Task: estimate the optB86b-vdW result for MoAs (space group P-6m2) (-2% uniaxial strain along [0001]).
Answer: density of states within about 0.2 eV of the Fermi level 0.500 states/eV per atom, mean Fermi velocity 5.019 10⁵ m/s, Drude plasma energy (mean over directions) 4.820 eV, Drude plasma energy (in the basal plane) 4.603 eV, Drude plasma energy (along c) 5.226 eV and resistivity times mean free path, ρλ (mean over directions) 12.27 10⁻¹⁶ Ω m²

Q: What does DFT (r2SCAN) give for orthorhombic CsPbBr3 (space group Pnma) (remark: without LO-TO splitting)?
A: The highest zone-center phonon frequency is 148 cm-1.